Computed values

## Y₆BeI₁₂ in Pm, monoclinic
r2SCAN results
mean atomic volume: 37.3 Å3/atom

## RuCu₇ in Fm3̄m, cubic
r2SCAN results
net spin moment: 0.00 μ_B/atom

## zinc-blende AlP in F-43m
HSE06+D3 results
net spin moment: 0.00 μ_B/atom

## trifluorosulfonium tetrafluoroborate ((SF₃)(BF₄)) in P23, cubic, (201) slab
r2SCAN+rVV10 results
surface energy γ: 0.07 J m-2

## LiBe₂AlS₄ in P2₁/c, monoclinic
r2SCAN results
computed Eg: 4.16 eV

## mercury pyroantimonate (Hg₂Sb₂O₇) in C2/c, monoclinic
r2SCAN results
incompressibility: 168 GPa

## NaAlSi₃As₂ in R3m, rhombohedral
r2SCAN results
incompressibility: 52 GPa

## In2Se3 in C2, temperature: 600, bands: hse06, carriers: electrons, doping: 19
r2SCAN's bands fitted to HSE06's (with spin-orbit coupling) results
band gap used in the calculation (HSE06 with spin-orbit coupling): 1.24 eV

## Be4B6O12S in I-43m
r2SCAN results
incompressibility: 207 GPa

## C15 YNi₂
r2SCAN results
square root of the Fermi-surface average of v_F²: 3.71 10⁵ m/s
ωp (E ∥ a): 2.97 eV
plasma energy along the b direction: 2.97 eV
ħω_p,c: 2.97 eV

## BaIn₂Bi in Cmcm, orthorhombic
r2SCAN+rVV10 results
enthalpy of formation: -0.58 eV/atom

## Sc₇Ni₂Ga in P4₂/nmc, tetragonal, wavelength: 633, thickness: 10
r2SCAN results
b*: 5
metric chroma (C*): 5
solar-weighted absorptance of a planar surface: 44 %
light transmittance τv of a layer of thickness 10 nm under daylight illumination: 25 %
spectral bandwidth of optical hyperbolicity: 0.00 eV
polarization-dependent reflectance difference (633 nm): 3 points

## V11ReSi4 in I-42m
r2SCAN results
energy relative to competing phases: 2 meV atom⁻¹
N(EF): 1.17 per eV per atom

## BiMnGeO₅ in Pbam, orthorhombic
r2SCAN+U results
enthalpy of formation: -1.79 eV/atom

## Gd₂AlSbO₇ in Imma, orthorhombic
r2SCAN results
mean atomic volume: 12.0 Å3/atom

## silica (SiO₂) in P4̄2₁m, tetragonal
r2SCAN results
calculated density: 1.70 g cm⁻³
energy relative to competing phases: 35 meV atom⁻¹
E_coh: 6.44 eV/atom
observed: SiO2 (phase not stated): density = 2.65 g/cm³ (crystalline), cohesive energy = 6.41 eV per atom